In-Zn-O in the amorphous phase (In:Zn at. ratio 1:2), O atom (bonded to 1 In and 3 Zn; 2.88 Å from the defect) at an O vacancy holding one H (charge +1; as H on metal; the missing O was bonded to 1 In and 3 Zn; nearest metals Zn at 1.9 Å, Zn at 1.9 Å, In at 2.4 Å, Zn at 2.8 Å and In at 3.0 Å)
functional: HSE06 on r2SCAN geometries
remark: such values missed their lab check; a learned potential made the glass; includes a lasting rearrangement of the glass
quadrupole coupling C_Q of ¹⁷O: -0.88 MHz

α-quartz SiO2(10-10) carrying 7.6 vicinal silanols per nm² of surface, reaction O-H* + WF6 → O-WF5* + HF (first ligand exchange), 1.31 nm² cell
functional: transition-state theory on ωB97M-V//r2SCAN+rVV10
remark: r2SCAN+rVV10 missed its lab check on barriers
log10 of the rate constant of crossing the barrier in s⁻¹ (from the adsorbed state, 300 °C): 6.1
log10 of the rate constant of crossing the barrier in s⁻¹ (from the adsorbed state, 400 °C): 6.8

Nb_3 on Si(100)-(2×1) fully terminated by H at one H per dimer atom, lowest form found, including any reaction with the surface
functional: PBEsol
remark: the same calculation in r2SCAN+rVV10 missed its lab check; an atom lies within the surface; includes the cost of raising sunken adatoms to the surface; it reacts with the surface, and a lower structure may well be missing
binding energy per atom against isolated adatoms (positive if bound): 1.04 eV

a-InGaZnO (In:Ga:Zn = 4:1:1), O atom (of a hydroxyl; neighbours Zn at 2.07 Å (which has 5 O), In at 2.25 Å (6 O), In at 2.31 Å (6 O); H at 0.969 Å; 0.97 Å from the defect) at interstitial H (charge -1; as a hydroxyl; nearest metals Zn at 2.4 Å, In at 2.5 Å, Zn at 2.7 Å, In at 2.8 Å and In at 3.0 Å)
functional: r2SCAN
remark: such values missed their lab check; a learned potential made the glass; it may ionize in a larger cell; metals trap two of the electrons, and in HSE06 such forms are almost never as stable as charge +1
quadrupole coupling C_Q of ¹⁷O: -6.69 MHz
field-gradient asymmetry η: 0.22

ZrO2 in the monoclinic P21/c phase, V substituting on 6.25% of cation sites and N on 3.12% of anion sites, stress-free, one quasi-random Zr30V2O62N2 cell
functional: PBEsol
remark: not checked against measurements
shortest edge of the pseudocubic cell: 5.126 Å
middle edge of the pseudocubic cell: 5.180 Å
longest edge of the pseudocubic cell: 5.296 Å

clean Ru(0001), band of the antisymmetric C-H stretch of CH2 bonded to C and Ru (one mode per cell) at the reacting site after the step Pt(MeCp)Me3 → C9H15Pt* + H* (Pt(MeCp)Me3 dissociates at a C-H bond of the ring's methyl), 1.0 nm² cell
functional: PBEsol
remark: such values missed their lab check in r2SCAN+rVV10; the product may have lower forms
harmonic wavenumber: 3058 cm-1

Ge(100)-(2×1) with mixed OH/H termination (one OH and one H on every dimer, all OH on a common side of the row) in which 1.6 OH/nm² have been swapped for F, 1.28 nm² cell
functional: r2SCAN+rVV10
number of broken back bonds in the cell: 0

yttrium and molybdenum co-doped ZrO2, monoclinic P21/c polymorph, 6.25% and 3.12% of cation sites respectively, stress-free, one quasi-random Zr29Y2MoO64 cell
functional: HSE06 on r2SCAN+rVV10 geometries
remark: not checked against measurements
energy relative to the polar Pca21 phase: -52.3 meV per formula unit

corundum (Al2O3), N-Zn pair (N_O–Zn_Al), in its lowest form at each charge
functional: HSE06
remark: the pair may not be bound; not checked against measurements
change in formation energy at a hydrostatic volume change of -1.5% (charge -2, Fermi level at the valence band top): 248 meV
change in formation energy at a hydrostatic volume change of +1.5% (charge -2, Fermi level at the valence band top): -246 meV
change in formation energy at -2% biaxial strain in the (001) plane (charge -2, Fermi level at the valence band top): 446 meV
change in formation energy at +2% biaxial strain in the (001) plane (charge -2, Fermi level at the valence band top): -874 meV
change in formation energy at -1% strain under uniaxial stress along [100] in the most favourable orientation (charge -2, Fermi level at the valence band top): 66 meV
change in formation energy at +1% strain under uniaxial stress along [100] in the most favourable orientation (charge -2, Fermi level at the valence band top): -167 meV

a free-standing (001) film of 6 cation layers cut from polar orthorhombic (Pca21) ZrO2, polar axis c, 1×2 cell, with 2 × (OH⁻ added on the positive face and H⁺ added on the negative face), doped with 2 Lu for Zr and 1 O vacancy per 53 Å² cell, dopants in the outermost cation layer at the polarization's negative face
functional: one-shot HSE06 on r2SCAN+rVV10 orbitals and geometries
remark: not checked against measurements
solution energy (taking up bixbyite Lu2O3 and giving off monoclinic ZrO2): -0.250 eV per Lu

Ag (Fm-3m), bound vacancy–nitrogen pair
functional: r2SCAN
remark: not checked against measurements; a site further from the vacancy may bind it more
log10 of the vacancies per host atom needed to trap half of the N (100 °C): -2.2
log10 of the vacancies per host atom needed to trap half of the N (400 °C): -1.6
log10 of the vacancies per host atom needed to trap half of the N (800 °C): -1.4

4H-SiC, Al-O pair (Al_Si–O_i), 4H polytype, charge 0, Cs symmetry
functional: PBEsol at r2SCAN's lattice
bond length O-C (at the defect): 1.373 Å

amorphous In-Ga-Zn oxide (In:Ga:Zn = 10:1:1), O atom (bonded to 3 In and 1 Zn; 3.78 Å from the defect) at interstitial H (charge -1; as H on metal; nearest metals In at 1.9 Å, In at 2.2 Å, Ga at 2.9 Å, Zn at 2.9 Å and In at 3.1 Å)
functional: LAK on r2SCAN geometries
remark: such values missed their lab check; a learned potential made the glass; usually not the lowest form at this charge
quadrupole coupling C_Q of ¹⁷O: 2.63 MHz

wurtzite GaN (P63mc), Mn-vacancy pair (Mn_Ga–V_N), charge +2, spin 3/2, about Cs symmetry, nucleus: Ga with 3 N at 1.89 to 1.90 Å, 3.48 Å from the atom with the most spin, mean of 2 alike
functional: HSE06
remark: may be spin-contaminated
quadrupole coupling eQVzz/h of ⁶⁹Ga: 82.9 MHz
field-gradient asymmetry η: 0.04
net spin on the atom (in its Voronoi cell): -0.152 electrons
net s spin on the atom (in its PAW sphere): -0.005 electrons
net p spin on the atom (in its PAW sphere): -0.038 electrons
net d spin on the atom (in its PAW sphere): -0.007 electrons

Al (Fm-3m), Sb diffusion via vacancies, on Al's site, paired with a vacancy of Al
functional: optB86b-vdW on r2SCAN geometries
remark: not checked against measurements
migration barrier (in all three dimensions): 0.58 eV
top of the highest hop in which the guest moves (above the lowest guest-vacancy pair): 0.30 eV
solute-vacancy binding energy (positive if they attract): 0.33 eV

(Si2O)≡Si• + S near the interface of HfO2/SiO2 on Si(001), 0.6 Å into the Si from interface 1, the upper (001) face of Si against SiO2
functional: HSE06
remark: one site in one model; the site was built around H, so may be tight; a lower structure may be missing; not checked against measurements
passivation reaction energy (negative if exothermic) exchanging atoms with orthorhombic S8 (Fermi level at mid-gap of Si): -0.72 eV
passivation reaction energy (negative if exothermic) from H2S, releasing H2 (Fermi level at mid-gap of Si): -0.29 eV